Formula, Space group, Case, Theory, Result
MoS2Se2W, "P3m1, no. 156", -, LDA+SOC, average volume per atom 18 Å3/atom
magnesium silicon nitride (MgSiN2), "R-3m, no. 166", "(11-20) slab, slab thickness = 4.2 Å", r²SCAN, electron affinity (EA) 3.2 eV
InN6Sc5, "C2/m, no. 12", -, PBEsol, E_form -1.7 eV atom⁻¹
InGaAl2Sb4, Cm, "(010) surface, 6.6 Å film", r²SCAN, E_vac − E_VBM 4.9 eV
Ru, Fm-3m, "(111) surface, 4.3 Å film", RPBE, DOS near EF (about ±0.2 eV) 1.468 states/eV per atom
CoMoNiSi3, "R3m, no. 160", "(11-20) slab, slab thickness = 7.5 Å", PBE, DOS near EF (about ±0.2 eV) 0.622 states/eV per atom
CN3Nb2Ta2, "P3m1, no. 156", "neutral missing Ta atom (v_Ta) (next to 3 C and 3 N), 32-atom supercell, referenced to the pure elements", PET-OMat-S (machine-learned potential), formation energy 4.6 eV
Ba3Mo2O7, "I4/mmm, no. 139", "neutral C interstitial (C_i), cell size N_atoms = 24", PBEsol, DOS near EF (about ±0.4 eV) 0.455 states/eV per atom